First-principles data

According to r2SCAN+rVV10 with HSE06 band edges, BaAgSb (0001) (P6<sub>3</sub>/mmc)/Ge<sub>2</sub>Sb<sub>2</sub>Te<sub>5</sub> (0001) (P-3m1) has a valence band offset ΔE<sub>v</sub> (positive if lower in Ge<sub>2</sub>Sb<sub>2</sub>Te<sub>5</sub>) of 0.97 eV and a conduction band offset ΔE<sub>c</sub> (positive if lower in Ge<sub>2</sub>Sb<sub>2</sub>Te<sub>5</sub>) of 0.99 eV.

At the r2SCAN+rVV10 with HSE06 band edges level, Pm-3m TbZn(110) on Fd-3m La2Hf2O7(110) (remark: this method failed a lab check: a barrier's change between two metals on one substrate; 4f levels left out) shows a φ<sub>Bn</sub> of 1.59 eV and a φ<sub>Bp</sub> of 4.31 eV.

At the dielectric-dependent PBE0 level, amorphous Si0.6Al0.4O1.8 on 4H-SiC (remark: a learned potential made the glass) shows a calculated gate dielectric bandgap of 8.708 eV.

According to r2SCAN meta-GGA, a crystalline Zr<sub>3</sub>HfC<sub>4</sub> electrode on ZrO<sub>2</sub>, interfacial oxygen 2 nm⁻² (remark: a learned potential made the glass) has a vacuum WF of the gate electrode with the dielectric removed of 4.539 eV and a W<sub>sep</sub> (unrelaxed) of 4.051 J m-2.